Calculated properties

With rev-vdW-DF2, we obtain for the (101) surface of tetragonal CaSc2Pt3 (P4/mmm, No. 123) (12.4 Å film) a WF of 3.70 eV.
Calculations on rhombohedral Y2Co3Rh (R-3m, No. 166) with GGA-PBEsol (remark: not the ground state) yield a D(E) averaged from about 0.4 eV below to about 0.4 eV above E_F of 1.136 states/eV per atom, a spin polarization ratio near the Fermi energy of -33.92 %, a VRH shear modulus G of 45.58 GPa, a VRH-averaged elastic modulus E of 120.8 GPa, an elastic stiffness constant C11 of 197.1 GPa and an elastic stiffness constant C12 of 108.4 GPa.
Calculations on a (10-10) film of Zr3RhCo2Ga3 (about 12 Å thick (on the ordered crystal's own axes), with Mn for the outermost Co) with r²SCAN yield a net spin moment of 0.40 Bohr magnetons per atom.
With HISS, we obtain for Au substituting for Nb in Nb2GaC MAX phase (P63/mmc) (1 in 16) a D(E) averaged from about 0.4 eV below to about 0.4 eV above E_F of 0.302 states/eV per atom.
With r2SCAN+D4, we obtain for cubic SiN2 (Pa-3, No. 205) a theoretical largest eigenvalue gap in the neighborhood of the Fermi level of 5.800 eV and a theoretical energy separation between the highest filled and lowest empty states of 5.800 eV.
Calculations on hexagonal tungsten dinitride (P6422, No. 181) with HSE yield a theoretical E_g of 1.61 eV.
With optPBE-vdW, we obtain for neutral antisite lanthanum on the iridium sublattice (site 2 of 3) in tetragonal LaIr2Ge (I41/amd, No. 141) (32-atom cell) a D(E) averaged from about 0.4 eV below to about 0.4 eV above E_F of 0.436 states/eV per atom.
With MS-B86bl, we obtain for the (101) surface of tetragonal Zr4AuAg (P4/mmm, No. 123) (12.5 Å film) a D(E) averaged from about 0.2 eV below to about 0.2 eV above E_F of 0.785 states/eV per atom.
With r2SCAN+SOC, we obtain for monoclinic Pt2GaSi (P21/m, No. 11) a cell volume per atom of 15.4 Å3/atom.
Calculations on neutral antisite zirconium on the sulfur sublattice (site 1 of 2) in monoclinic ZrS2I2 (C2/m, No. 12) (30-atom cell) with r2SCAN+D3(BJ) yield a largest host-atom relaxation distance of 1.027 Å.
Calculations on the (100) surface of tetragonal NbMo4 (I4/m, No. 87) (3.5 Å film) with HISS yield a D(E) averaged from about 0.2 eV below to about 0.2 eV above E_F of 0.735 states/eV per atom.
With PET-OMat-S+D3(BJ) (machine-learned potential), we obtain for monoclinic Sn2PtSe4S2 (C2/m, No. 12) (remark: doubtful: it relaxed to a cell whose proportions differ from the given one's by over 8%) a VRH shear modulus G of 25.34 GPa, a VRH-averaged elastic modulus E of 63.53 GPa, a largest normal-mode wavenumber at the simulation cell's Brillouin-zone center of 304.6 cm^-1 and a ν_H of 0.254.